Crystal; Case; Functional; Remark; Result
BPSG with an atomic ratio B:P:Si = 3:2:14 (modeled as Si28B6P4O75); reaction P=O + NH3 → P(NH2)-OH of one molecule with one P=O bond, at one 1.45 Å bond picked for a low transition state, with the attacked P bonded to O at 1.45, O at 1.56, O at 1.57 and O at 1.58 Å, and the double bond's O to P at 1.45 Å, the 2nd of 2 such, before the molecule comes; r²SCAN+rVV10; the glass is a bond-switching model; "QTAIM charge of the attacked P center 3.76 e; q_Bader(double-bond O) -1.46 e"
amorphous InGaZnO4 (cooled at 270 K/ps); "O atom (bonded to 3 In; 2.87 Å from the defect) at an O vacancy (charge 0; the missing O was bonded to 1 In and 2 Zn; nearest metals Zn at 1.7 Å, Zn at 1.7 Å, In at 2.5 Å, Ga at 3.6 Å and Zn at 3.6 Å)"; r2SCAN; "not checked against measurements; a learned potential made the glass; with the core hole its sign may differ"; "initial-state ΔBE(O 1s) vs. the O mean in the defect-free film -0.24 eV; O 1s binding energy shift in the initial-state approximation, relative to the same atom without the defect -0.01 eV"
fluorinated (0001)-oriented alpha-phase Al2O3, fluorine areal density 15.3×10¹⁴ cm⁻²; ligand transfer F* + Zn(CH3)2 → CH3* + ZnF(CH3), which hands CH3 to a top Al atom (originally bonded to 3 O and 3 F), surface area of 1.37 nm² per cell; HSE06-D3(BJ)//r²SCAN+rVV10; "not checked against measurements; a surface atom is also pulled from its site"; energy of reaction from the isolated reactants to the adsorbed products, without desorption 1.16 eV
aqueous-phase peracetic acid oxidation of the Ge-Si bond in a GeHF2-SiH3 cluster representing SiGe; 3 more waters included explicitly, 1 mol dm⁻³ etchant, oxidation proceeds stepwise; LC-ωPBE-D3(BJ)/SMD//B3LYP-D4; this method missed its lab check; "relative Gibbs energy of the pre-reactive complex (25 °C, separated reactants as zero) 23.9 kJ mol⁻¹; Gibbs free energy of the intermediate (bond intact) relative to the separated reactants at 25 °C 75.0 kJ mol⁻¹; Gibbs energy of the second transition state relative to the separated reactants (2 Ge-O bonds form, Ge-Si breaks, O-O breaks and 2 H transfers, 25 °C) 91.8 kJ/mol; ΔG(separated reactants → product complex) at 25 °C -433.0 kJ mol⁻¹"